Computed values

cubic Xe [Fm-3m]
functional: HSE06+D3
Poisson's ratio (Voigt–Reuss–Hill average): 0.279

tetragonal CaRu2BGe2 [P4/mmm]
functional: DFT (r2SCAN)
atomic volume: 15.8 Å³/atom

rhombohedral Rh4Sb4SeS3 [R3]
functional: DFT (PBEsol)
atomic volume: 18.4 Å³/atom

tetragonal BaIn [I4/mmm]
functional: PET-OMat-S (machine-learned potential)
E_form: -0.43 eV per atom

Be4Zn2Se5Te [P3m1], +0.5% biaxial strain in the (0001) plane
functional: DFT (r2SCAN)
atomic volume: 20.1 Å³/atom

NiPd5In4 [C2/m], on the lattice of NiAu5In4
functional: hybrid DFT (HSE06)
remark: doubtful
D(E) averaged from about 0.2 eV below to about 0.2 eV above E_F: 0.334 states/eV per atom

gamma′-Ni3Al [Pm-3m], +2% biaxial strain in the (001) plane, other dimensions held
functional: hybrid DFT (HSE06)
calculated electronic band gap: 0.00 eV
measured: unstrained Ni3Al (Cu3Au type, Pm-3m): band gap 0 eV (a metal, no gap)

tetragonal BaTa4S6 [P4/mmm]
functional: LAK
D(E) averaged from about 0.4 eV below to about 0.4 eV above E_F: 0.250 states/eV per atom